First-principles data

Within r²SCAN-D4//PBE0-D3(BJ), gaseous IrF5 is found to have an energy of the quintet relative to the triplet of 2.6 kJ/mol and a broken-symmetry (BS) singlet energy referenced to the triplet of 23.0 kJ mol⁻¹.

An ordered monolayer of the thiol C6H5F9S (R-SH → RS* + ½ H2, R = 1H,1H,2H,2H-perfluorohexyl) on bare (111)-oriented copper surface (2.6 × 10¹⁴ molecules/cm², 1 per cell) was studied in rev-vdW-DF2 (remark: without the metal adatoms that real thiolates bind), where its number of gauche defects in the tails equals 0 per cell, its avg. no. of bonds to substrate equals 3 per molecule and its mean S_ads–Cu_surf bond length equals 2.44 Å.

Within r²SCAN molecular dynamics, one impact of a neutral 15 eV Ar atom on Si(100)-(2×1) with Br-saturated dimers (1 Br on each dimer Si) (incident along the normal, aimed at a point 0.1 Å from the middle of the widest gap between the top atoms, on a line that passes 1.90 Å from Si 1.2 Å below the top and 0.15 Å from Si 2.5 Å below the top, slab at 0 K, depths below the host's highest atom, negative above it) (remark: the total energy wasn't well conserved; one trajectory, not a mean) is found to have an E_kin of the projectile at 1.3 fs of 15.04 eV, an E_kin of the projectile at 8.9 fs of 15.01 eV, an E_kin of the projectile at 16.6 fs of 14.71 eV, an E_kin of the projectile at 24.4 fs of 13.84 eV, an E_kin of the projectile at 32.5 fs of 12.77 eV and an E_kin of the projectile at 40.8 fs of 12.64 eV.

Within HSE06 on r²SCAN+rVV10 geometries, a free-standing (110) film of 6 cation layers cut from tetragonal (P42/nmc) HfO2 (indexed on a 3.6 × 3.6 × 5.2 Å cell, with 1 HF taken up on each face per 26 Å² cell) (remark: this method missed its lab check; it may have no barrier to the lower form; sensitive to the arrangement of H; only metastable; the k-mesh can miss a band edge) is found to have an average bulk-referenced IP of the two surfaces of 8.96 eV.

Within HSE06 on r²SCAN+rVV10 geometries, the polar Pca2₁ phase of Hf0.5Zr0.5O2 with 12.5 cat.% Y and 12.5 cat.% Nb (cell relaxed to zero stress, single Hf12Zr12Y4Nb4O64 SQS, all units switched together through Pbcm, oxygen penetrating the cation planes) is found to have a calculated band gap (at the transition state) of 4.56 eV.

[Bi(H2PO4)(H2O)7]2+ (solvent: water) (square antiprismatic, singlet, ligand bound by 1 phosphoryl O, protonated at phosphoryl O ×2; ligand, in any protonation state: phosphate) was studied in ωB97M-V/SMD//B3LYP-D4 with no outer waters, where its IAO-derived charge on the bismuth atom equals 1.83 e, its partial charge of the coordinated H2PO4 group in the intrinsic atomic orbital basis equals -0.66 e, its average intrinsic atomic orbital (IAO) charge per coordinated water molecule equals 0.12 e and its net atomic charge of the most positive H from IAO population analysis equals 0.441 e.

HfCp2Me2 adsorbed on hydroxylated anatase TiO2(001), with 4.7 terminal OH per nm² (intact molecule, surface coverage 0.78 nm^-2) was studied in RPBE-D3//r²SCAN+rVV10 (remark: not checked against measurements; the real surface's reconstruction is left out), where its E_ads (negative for stable adsorption) equals -0.92 eV.

gaseous SbO2Cl (name: chlorodioxoantimony) was studied in ωB97M-V//ωB97X-D3(BJ), where its weight of O-centered 2p orbitals in the relaxed anion's excess-electron orbital equals 64 %, its weight of Sb-centered 5s orbitals in the relaxed anion's excess-electron orbital equals 14 %, its weight of Sb-centered 5p orbitals in the relaxed anion's excess-electron orbital equals 11 %, its weight of Cl-centered 3p orbitals in the relaxed anion's excess-electron orbital equals 7 %, its proportion of the added electron's orbital lying outside the occupied shells of the free atoms at the optimized anion geometry equals 4 % and its r.m.s. radius of the attached electron's orbital in the geometry-optimised anion equals 1.8 Å.

Within B2GP-PLYP-D3(BJ)//ωB97X-D3(BJ), the gas-phase dissociative ionization e⁻ + SbCl2(OMe) → SbCl2⁺ + OCH3 + 2 e⁻ (remark: not checked against measurements) is found to have a thermodynamic threshold energy at 0 K of 11.43 eV.

the gas-phase ion-pair formation e⁻ + Al(NMe2) → Al⁺ + NMe2⁻ + e⁻ was studied in r²SCAN-D4//ωB97X-D3(BJ) (remark: not checked against measurements), where its thermodynamic threshold energy at 0 K equals 9.29 eV.

Within RPBE, the L12 Al3Sc(111) / C11b MoSi2(110) junction (listed from the bottom up, matched at 4:7 surface cells, strained by up to 1.8%, each crystal's close-packed rows turned from the last one's by 10°) (remark: the same calculation in r2SCAN missed its lab check; an idealized interface) is found to have a work of adhesion of MoSi2 on Al3Sc of 2.05 J/m2.

surface decomposition of OSiO* to SiO* + O* on the Si termination of Mo3Si(110) was studied in RPBE//rev-vdW-DF2 (remark: not checked against measurements), where its ΔE_rxn (species adsorbed separately) equals 0.61 eV.

An In_Zr center in tetragonal ZrO2 (best-case growth conditions for incorporation, μ_In = -2.98 eV and μ_Zr = -8.96 eV with the elemental standard states as zero) was studied in r²SCAN with HSE06 band edges (remark: not checked against measurements), where its ΔE_f(q = -1) with the Fermi energy at the VBM equals 3.09 eV and its formation energy ΔE_f with the Fermi level at the center of the bandgap equals 0.24 eV.

the reaction CHCN* → CH* + CN* on Si-terminated CoSi2(111) was studied in r²SCAN+rVV10//rev-vdW-DF2 (remark: the same calculation in rev-vdW-DF2 missed its lab check), where its activation barrier relative to the adsorbed reactant equals 1.49 eV.

Within r2SCAN, polar orthorhombic (Pca21) ZrO2 with Ti on 12.5% of the cation sites ((001) film at -2% biaxial strain, one quasi-random Zr28Ti4O64 cell) (remark: not checked against measurements) is found to have a lattice parameter a of 5.189 Å, a b lattice parameter of 4.929 Å and a cell parameter c of 5.121 Å.

CHCC* → CHC* + C* on Ru(10-11) was studied in RPBE//rev-vdW-DF2, where its activation barrier relative to the adsorbed reactant equals 0.96 eV.